First-principles data

ScZr3C2Te2 (#156); r2SCAN meta-GGA; permittivity at 633 nm (ε1): 2.8; permittivity at 633 nm (ε2): 11
TaWNi6 (Pmm2); r2SCAN meta-GGA; permittivity at 633 nm (ε1): 11; permittivity at 633 nm (ε2): 35
Sr2YRh4Sb3 (#115); r2SCAN meta-GGA; permittivity at 633 nm (ε1): 2.8; permittivity at 633 nm (ε2): 11
Ca2Ir3ZnGa4 (#115); r2SCAN meta-GGA; permittivity at 633 nm (ε1): -10; permittivity at 633 nm (ε2): 16
CaMg4Sn5 (P4/mmm); r2SCAN meta-GGA; permittivity at 633 nm (ε1): -17; permittivity at 633 nm (ε2): 5.8
La3Cu2Sn4 (C2/m); r2SCAN meta-GGA; permittivity at 633 nm (ε1): 3.2; permittivity at 633 nm (ε2): 21
ScMnC2 (P63/mmc); r2SCAN meta-GGA; permittivity at 633 nm (ε1): 9.6; permittivity at 633 nm (ε2): 11
Ba5La3S8 (#166); r2SCAN+rVV10; permittivity at 633 nm (ε1): 1.5; permittivity at 633 nm (ε2): 1.3
NbV2Ir (#40); r2SCAN meta-GGA; permittivity at 633 nm (ε1): -5.4; permittivity at 633 nm (ε2): 40
Cu3Te2 (#11); r2SCAN meta-GGA; permittivity at 633 nm (ε1): 8.2; permittivity at 633 nm (ε2): 4.5
TiZnSb (P4/nmm); r2SCAN meta-GGA; permittivity at 633 nm (ε1): 9.9; permittivity at 633 nm (ε2): 19
Sr2Pt4AgSn3 (#115); r2SCAN meta-GGA; permittivity at 633 nm (ε1): -5.2; permittivity at 633 nm (ε2): 9.7
ReFeP (#62); r2SCAN meta-GGA; permittivity at 633 nm (ε1): 9.7; permittivity at 633 nm (ε2): 38
YPd2Ga3 (P6/mmm); r2SCAN meta-GGA; permittivity at 633 nm (ε1): -3.2; permittivity at 633 nm (ε2): 17
FeNi (#12); r2SCAN meta-GGA; permittivity at 633 nm (ε1): -7.9; permittivity at 633 nm (ε2): 23
SrAg3Au9 (C2/m); r2SCAN meta-GGA; permittivity at 633 nm (ε1): -13; permittivity at 633 nm (ε2): 9.2
CaMn6Ge6 (#191); r2SCAN meta-GGA; permittivity at 633 nm (ε1): 4.4; permittivity at 633 nm (ε2): 24
La2IrGe3 (P6/mmm); r2SCAN meta-GGA; permittivity at 633 nm (ε1): 3.3; permittivity at 633 nm (ε2): 20
Pd4B (#141); r2SCAN meta-GGA; permittivity at 633 nm (ε1): -8.3; permittivity at 633 nm (ε2): 20
LaZrNi8B2 (P6/mmm); r2SCAN meta-GGA; permittivity at 633 nm (ε1): -5.9; permittivity at 633 nm (ε2): 25
BaPdAgIn (R3m); r2SCAN meta-GGA; permittivity at 633 nm (ε1): -4.2; permittivity at 633 nm (ε2): 6.3
Y3Rh7Pd2 (#166); r2SCAN meta-GGA; permittivity at 633 nm (ε1): -10; permittivity at 633 nm (ε2): 26
Pt2Te3 (#166); r2SCAN+rVV10; permittivity at 633 nm (ε1): -9.3; permittivity at 633 nm (ε2): 30
La2In2Ga (C2/m); r2SCAN meta-GGA; permittivity at 633 nm (ε1): 2.7; permittivity at 633 nm (ε2): 17